DFT results

Crystal & Symmetry & System & Method & Remark & Result \\
\hline
FePt5Zn4 & P4/mmm & - & optB88-vdW & - & magnetic moment 0.35 μB/atom \\
Mg2ZrPt3 & P-3m1, trigonal & neutral point defect Zr(Pt) (next to 4 Mg and 4 Zr), 36-atom cell, from the pure elements & PBEsol & - & energy of formation 2.52 eV \\
Cs2SnCl4Br2(100) surface & I4/mmm, tetragonal & 11.3 Å film & HSEsol & - & ionization potential (IP) 7.75 eV \\
HfTiGaC & P-3m1 & Ge substituting for C (next to 6 Ti), 1 in 8 & MS1 & - & N(E) within ~0.4 eV of EF 0.370 states/eV per atom \\
Y2VO5 & C2/c, monoclinic & - & revM06 & doubtful & calculated largest energy gap near the Fermi level 5.404 eV \\
double perovskite Sr2GdRuO6 & - & neutral point defect Sr(Gd), 40-atom cell, from the pure elements & SevenNet-l3i5 (machine-learned potential) & not the ground state & energy of formation 2.95 eV \\
LaFAt2 & R3m & - & rVV10 & doubtful & electron band mass 1.28 m₀ \\
ZrRhCuSi2 & F222, orthorhombic & - & BEEF-vdW & - & N(E) within ~0.4 eV of EF 0.489 states/eV per atom \\
HfZr2MoN4 & P3m1, trigonal & - & r²SCAN+SOC & - & N(E) within ~0.4 eV of EF 0.504 states/eV per atom \\
KZrO3 & C2/m & - & r2SCAN & - & electron band mass 1.08 m₀ \\
La5YSb6 & C2/m, monoclinic & - & PBEsol & - & heat of formation -1.24 eV atom⁻¹ \\
Ta2Co & I4/mcm, tetragonal & point defect Mo(Co), 1 in 8 & OFR2 & - & N(E) within ~0.4 eV of EF 0.993 states/eV per atom \\